Ge3Si3N8 (#143), neutral interstitial lithium atom, 28-atom cell, from the pure elements by SevenNet-0+D3(BJ) (machine-learned potential) -> defect formation energy -1.66 eV